First-principles data

Formula; Symmetry; Functional; Frequency of the lowest Γ-point optical mode (negative values denote imaginary frequencies) [cm⁻¹]
Mg2ZrO4; C2/m; rigid-ion Morse (force field); 136.8
MoIr5Al4; P4/mmm; PET-MAD-S 1.6 (machine-learned potential); 61.41